DFT results

free-standing 2H-MoS2 monolayer with an adsorbed I atom by r2SCAN+rVV10 (remark: not checked against measurements) -> binding energy of the free neutral atom to the sheet (positive if bound) 0.57 eV
sphalerite-type Al0.67Sc0.33N with Ga occupying 8.33% of the cation sublattice, stress-free, one quasi-random Al28Sc16Ga4N48 cell by r2SCAN+rVV10 -> a 4.541 Å
W (Im-3m), Cu migration by the vacancy mechanism, path: the lowest for long-range travel, on W's site, paired with a vacancy of W by PBEsol (remark: this method missed its lab check) -> migration volume ΔVm = ∂Em/∂P 0.0 Å³, lowest slope of migration energy vs. tensile biaxial strain in the (110) plane among hop orientations -57 meV/%, biaxial strain sensitivity of the activation energy for migration, (110) plane, tension positive, signed maximum over orientations 47 meV/%, (∂Em/∂ε)_min over orientations, uniaxial stress along [100], tension positive -11 meV/%, largest (most positive) strain coefficient of the migration energy among orientations, under uniaxial tension along [100] 5 meV/%
step in which adsorbed Rh(CH2CHCH2)(CO)2 and adsorbed H react to give adsorbed Rh(CO)2 and adsorbed CH3CHCH2 on Rh(211) by harmonic transition-state theory on RPBE//rev-vdW-DF2 (remark: the saddle is only one stage's, and another may be higher; DFT didn't follow the whole path) -> log10 of the site-normalized forward rate constant in s⁻¹ at unit coverages, 200 °C 3.2, log10 of the site-normalized forward rate constant in s⁻¹ at unit coverages, 300 °C 4.9, log10 of the site-normalized forward rate constant in s⁻¹ at unit coverages, 400 °C 6.1, log10 of the backward rate constant in site⁻¹ s⁻¹ at 300 °C and unit coverages 3.7